Calculated properties

rutile GeO2 (P42/mnm) with Mo on 4.17% of the Ge sites (1.5×10²¹ cm⁻³), periodic array of neutral dopants, at the undoped r2SCAN lattice, no spin-orbit coupling; TASK on r²SCAN geometries (remark: not checked against measurements); calculated mean energy of the second-lowest majority-spin Mo d gap level relative to the VBM: 2.26 eV; calculated bottom of the second-lowest majority-spin Mo d level in the gap (above the valence band edge): 2.24 eV; calculated top of the second-lowest majority-spin Mo d level in the gap (above the valence band edge): 2.29 eV; filling of the second-lowest majority-spin Mo d level in the gap: 100 %; share on Mo of the second-lowest majority-spin Mo d level in the gap: 70 %